Crystal & Symmetry & Case & Theory & Remark & Bulk modulus [GPa] \\
\hline
La$_{2}$TeH$_{4}$ & R$\bar{3}$m, rhombohedral & - & PBEsol & - & 69 \\
Ti$_{5}$WZn$_{2}$ & I4/mmm, tetragonal & - & PET-OMat-S (machine-learned potential) & - & 116 \\
NaLaTe$_{2}$ & R$\bar{3}$m, rhombohedral & - & PET-OMat-S (machine-learned potential) & - & 26 \\
Sc4GeO8 & C2/m & - & MACE-MPA-0 (machine-learned potential) & - & 116 \\
Zn2InAl3O8 & R-3m & - & PBEsol & - & 181 \\
BeCd$_{2}$ZnS$_{4}$ & R3m, rhombohedral & - & PBEsol & - & 69 \\
Ti2PtCuIn2 & P-6m2 & - & PBEsol & - & 140 \\
AuGeP & P3m1, trigonal & - & r2SCAN & - & 104 \\
Cd$_{5}$ZnSe$_{2}$Te$_{4}$ & P3m1, trigonal & - & PET-OMAD-S (machine-learned potential) & - & 44 \\
BaCa$_{2}$PAs & P4mm, tetragonal & - & PET-MAD-S 1.6 (machine-learned potential) & - & 29 \\
Al$_{5}$P$_{2}$As$_{3}$ & I$\bar{4}$m2, tetragonal & - & GFN1-xTB (tight binding) & - & 69 \\
NbWVC3 & Amm2 & - & PBEsol & - & 323 \\
Cs$_{4}$GaI$_{5}$ & I4, tetragonal & - & PBEsol & - & 10 \\
W$_{2}$Nb$_{4}$C$_{5}$Si & P3m1, trigonal & - & PBEsol & - & 287 \\
Zn9AlGa2 & P-1 & - & PET-OMat-S (machine-learned potential) & doubtful: it relaxed to a cell whose proportions differ from the given one's by over 8% & 47 \\
Sr2AgAuO4 & C2/m & - & PBEsol & - & 92 \\
NaAlSe$_{2}$ & R$\bar{3}$m, rhombohedral & - & PBEsol & - & 52 \\
Y$_{3}$Tl$_{3}$ZrTe$_{8}$ & R$\bar{3}$m, rhombohedral & - & PBEsol & - & 31 \\
LaYO2H2 & P-4m2 & 1 + 1 superlattice & LDA & - & 129 \\
Mn$_{3}$CdTe$_{4}$ & P$\bar{4}$3m, cubic & - & PET-OMat-S (machine-learned potential) & not the ground state & 37 \\
NbTaRuC & P-6m2 & - & PBEsol & - & 268 \\
Mg$_{2}$TeF$_{2}$ & I4/mmm, tetragonal & - & PBEsol & - & 75 \\
Zr$_{2}$HfN$_{3}$ & Immm, orthorhombic & - & MACE-MPA-0 (machine-learned potential) & - & 260 \\
BaCdMgTe3 & Cmcm & - & PBEsol & - & 34 \\
VLi$_{2}$RbO$_{4}$ & I$\bar{4}$2m & - & PBEsol & - & 55 \\
ZrTiPt & P4/nmm, tetragonal & - & EAM (force field) & - & 135 \\
Cu$_{2}$MnSiSe$_{4}$ & I$\bar{4}$2m, tetragonal & - & PET-OMat-S+D3(BJ) (machine-learned potential) & - & 72 \\
TlCdRhF6 & P312 & - & PET-MAD-S 1.6 (machine-learned potential) & - & 35 \\
Zr$_{2}$TiSe$_{3}$H$_{3}$I$_{3}$ & Cm, monoclinic & - & PET-OMAD-S+D3(BJ) (machine-learned potential) & - & 54 \\
Mo4S7Se & Cm & - & rVV10 & - & 56 \\
Mg$_{2}$Pd & I4/mcm, tetragonal & - & SevenNet-l3i5 (machine-learned potential) & - & 59 \\
Ga$_{2}$SiS & I$\bar{4}$2d, tetragonal & - & HSE06 & - & 68 \\